indium gallium antimonide (In3GaSb4) (P-43m, #215) / LDA (VWN) (remark: doubtful: it includes the strain energy of another functional's geometry) / energy relative to the composition-weighted average of InSb and GaSb in their F-43m forms 9.934 meV/atom